Computed values

HISS run on V_O near the SiO2/4H-SiC(1-100) interface, d = 5.5 Å from interface 1 into a-SiO2, local coordination 2 × Si (remark: one site in one model; a metastable level in HSE06; the same calculation in HSE06 missed its lab check) finished: defect level (+2/+1) above E_V of 4H-SiC = 1.15 eV, defect level (+1/0) above E_V of 4H-SiC = 0.62 eV